| crystal | space group | system | theory | result |
|---|---|---|---|---|
| Re1 S1 Se5 Ti2 | Cm | cell parameters taken from Mo2ReSSe5 | r2SCAN+D3(BJ) | mean distance to the nearest neighbour 2.443 Å; mean distance from the Ti site to its 6 nearest neighbours 2.509 Å |
| lead rhodium fluoride (PbRhF6) | R-3m | cell parameters taken from BaRhF6 | DFT-r2SCAN | mean distance to the nearest neighbour 2.037 Å; mean distance from the Pb site to its 12 nearest neighbours 2.813 Å |
| intermetallic MnFe4Co4Ni | P4mm | cell parameters taken from MnFe4Pt4Ni | DFT-PBEsol | mean distance to the nearest neighbour 2.603 Å; mean distance from the Co site to its 12 nearest neighbours 2.635 Å |
| intermetallic Fe5Pt2 | C2/m | cell parameters taken from Fe5Co2 | DFT-PBEsol | mean distance to the nearest neighbour 2.373 Å; mean distance from the Pt site to its 8 nearest neighbours 2.508 Å |
| Ruddlesden-Popper Ba2ZrO4 | I4/mmm | +1.5% shear strain between [001] and [100] | DFT-HSE06 | mean distance to the nearest neighbour 2.249 Å; longest distance from Ba to its first shell of neighbours 2.976 Å |
| Cu3Au-type Ni3Sn | - | +1% (001) biaxial strain, out-of-plane dimension fixed | DFT-r2SCAN | mean distance to the nearest neighbour 2.623 Å; shortest distance from Ni to its first shell of neighbours 2.623 Å; longest distance from Ni to its first shell of neighbours 2.636 Å |
| intermetallic TaCu2 | Immm | cell parameters taken from VCu2 | DFT-PBEsol | mean distance to the nearest neighbour 2.444 Å; mean distance from the Ta site to its 12 nearest neighbours 2.564 Å |
| MnSiN2 | P63/mmc | on the lattice of MnCN2 | DFT-r2SCAN | mean distance to the nearest neighbour 1.739 Å; mean distance from the Si site to its 2 nearest neighbours 1.626 Å |
| hexagonal TiB2 | - | +2.25% shear deformation between [1-100] and [11-20] | DFT-r2SCAN | mean distance to the nearest neighbour 1.943 Å; shortest distance from Ti to its first shell of neighbours 2.362 Å; longest distance from Ti to its first shell of neighbours 2.389 Å |
| Ga2 Li2 S6 Si1 | Cc | cell parameters taken from Li2In2SiS6 | DFT-HSE06 | mean distance to the nearest neighbour 2.266 Å; mean distance from the Ga site to its 4 nearest neighbours 2.335 Å |
| intermetallic Y4Co3Zn | Pmm2 | +1% (010) biaxial strain, out-of-plane dimension fixed | DFT-PBEsol | mean distance to the nearest neighbour 2.598 Å; shortest distance from Y to its first shell of neighbours 2.782 Å; longest distance from Y to its first shell of neighbours 3.222 Å |
| keatite (SiO2) | - | uniaxial [001] strain of +1.5%, laterally clamped | DFT-PBEsol | mean distance to the nearest neighbour 1.618 Å; shortest distance from O to its first shell of neighbours 1.614 Å; longest distance from O to its first shell of neighbours 1.626 Å |
| As1 Ga6 P2 Sb3 | P3m1 | cell parameters taken from Al6P2AsSb3 | DFT-r2SCAN | mean distance to the nearest neighbour 2.486 Å; mean distance from the Ga site to its 4 nearest neighbours 2.542 Å |
| AgCN | R3m | +1% biaxial strain in the (11-20) plane, other dimensions held | HSE06+D3 | mean distance to the nearest neighbour 1.456 Å; shortest distance from C to its first shell of neighbours 1.161 Å; longest distance from C to its first shell of neighbours 1.161 Å |
| Ge5 Se7 | C2/m | cell parameters taken from Sn5Se7 | DFT-PBEsol | mean distance to the nearest neighbour 2.555 Å; mean distance from the Ge site to its first shell of neighbours 2.907 Å |
| alpha′-CoFe | - | +4.5% (110) biaxial strain, out-of-plane dimension fixed | DFT-PBEsol | mean distance to the nearest neighbour 2.461 Å; shortest distance from Co to its first shell of neighbours 2.461 Å; longest distance from Co to its first shell of neighbours 2.533 Å |
| β-GaS | - | +2.25% shear deformation between [11-20] and [1-100] | HSE06+D3 | mean distance to the nearest neighbour 2.320 Å; shortest distance from S to its first shell of neighbours 2.320 Å; longest distance from S to its first shell of neighbours 2.335 Å |
| intermetallic MnRu2Ga | R-3m | +1.5% (10-10) biaxial strain, out-of-plane dimension fixed | DFT-r2SCAN | mean distance to the nearest neighbour 2.586 Å; shortest distance from Ga to its first shell of neighbours 2.586 Å; longest distance from Ga to its first shell of neighbours 2.614 Å |
| Sm4SbSe3 | I4/mmm | -3% biaxial strain in the (001) plane, other dimensions held | DFT-PBEsol | mean distance to the nearest neighbour 2.943 Å; shortest distance from Se to its first shell of neighbours 2.942 Å; longest distance from Se to its first shell of neighbours 3.025 Å |
| Cd2 S5 Te1 Zn4 | P3 | cell parameters taken from Mg2Zn4S5Te | DFT-r2SCAN | mean distance to the nearest neighbour 2.369 Å; mean distance from the Cd site to its first shell of neighbours 2.511 Å |
| 1T-NbSe2 | P-3m1 | +3% shear strain between [0001] and [11-20] | r2SCAN+D3(BJ) | mean distance to the nearest neighbour 2.595 Å; shortest distance from Nb to its first shell of neighbours 2.595 Å; longest distance from Nb to its first shell of neighbours 2.600 Å |
| sodium terbium selenide (NaTbSe2) | R-3m | +3% (11-20) biaxial strain, out-of-plane dimension fixed | DFT-PBEsol | mean distance to the nearest neighbour 2.928 Å; shortest distance from Se to its first shell of neighbours 2.876 Å; longest distance from Se to its first shell of neighbours 3.143 Å |
| Co1 Ir2 Ni3 Pd2 Si4 | Fmm2 | +2.25% shear deformation between [010] and [100] | DFT-r2SCAN | mean distance to the nearest neighbour 2.303 Å; shortest distance from Co to its first shell of neighbours 2.236 Å; longest distance from Co to its first shell of neighbours 2.502 Å |
| Ti6IrCo | I4/mmm | +6.75% shear strain between [110] and [001] | DFT-PBEsol | mean distance to the nearest neighbour 2.588 Å; shortest distance from Ti to its first shell of neighbours 2.543 Å; longest distance from Ti to its first shell of neighbours 3.325 Å |